First-principles data

* GeBrI, freestanding sheet, biaxially strained in plane by +1%: PBE (remark: doubtful) electron affinity 4.09 eV
* SnGeSe₄, freestanding sheet: WC electron affinity 5.64 eV
* tin platinum selenide SnPtSe₄, freestanding sheet, biaxially strained in plane by -1.2%: PBEsol electron affinity 4.64 eV
* In4Ga2Se5S, sheet: PBE (remark: doubtful) electron affinity 4.20 eV
* germanium monoselenide (GeSe), freestanding sheet: HSE06@PBE electron affinity 3.14 eV
* Bi2Te3, sheet: SCAN electron affinity 4.32 eV
* GaS, sheet, on the lattice of GaSe: PBEsol electron affinity 4.49 eV
* Mo3Se5S, sheet: PBE (remark: doubtful) electron affinity 4.05 eV